{"compound": "layered hexagonal (held flat) GaN with Mg on 16.7% of the cation sites and Hf on 16.7% of the cation sites", "system": "stress-free, one quasi-random Ga32Mg8Hf8N48 cell", "method": "HSE06 on r2SCAN+rVV10 geometries", "remark": "not checked against measurements", "energy relative to the wurtzite phase [meV per formula unit]": 235.7}
{"compound": "interstitial O in amorphous Ga-Zn oxide (Ga:Zn = 1:5)", "system": "at a site where it rests at charge 0 as a peroxide ion, with O bonded to Zn at 1.99 Å, Zn at 2.02 Å, and O bonded to Zn at 2.05 Å, Zn at 2.12 Å", "method": "DD-PBE0", "remark": "a learned potential made the glass; not checked against measurements, and a related check on crystals missed; a single hole may be bound too weakly; one site in one model", "effective correlation energy U [eV]": -0.08}
{"compound": "gas-phase reaction Ti(NEtMe)4 → TiH(NEtMe)3 + MeN=CHMe", "method": "ωB97M(2)//PBE0-D3(BJ)", "remark": "not checked against measurements", "reaction enthalpy at 298 K [kJ/mol]": 171.3}
{"compound": "pair of neutral Ar and Zn atoms in vacuum", "system": "lowest state found, head-on (180° c.m. scattering), c.m. energies", "method": "scalar-relativistic ωB97M-V", "remark": "not checked against measurements", "distance of closest approach (at 1000 eV) [Å]": 0.508, "distance of closest approach (at 3000 eV) [Å]": 0.337}